crystal & space group & theory & remark & theoretical difference between the direct and fundamental G0W0 band gaps without excitonic effects [eV] \\
\hline
NaNd(CO$_3$)$_2$ & Pmc2$_1$, No. 26 & G0W0 from r²SCAN & 4f levels left out & 0.03 \\